| Formula | Case | Theory | Remark | QCC C_Q for In-115 [MHz] |
|---|---|---|---|---|
| amorphous InGaZnO4 | In atom (bonded to 5 O; 3.69 Å from the defect) at an O vacancy holding one H (charge -1; as H on metal; the missing O was bonded to 1 In, 1 Ga and 1 Zn; nearest metals Ga at 1.4 Å, In at 1.7 Å, Zn at 2.2 Å, Zn at 3.3 Å and In at 3.5 Å) | LAK on r2SCAN geometries | such values missed their lab check, which had only other elements; a learned potential made the glass; metals trap two of the electrons, and in HSE06 such forms are almost never as stable as charge +1 | 266 |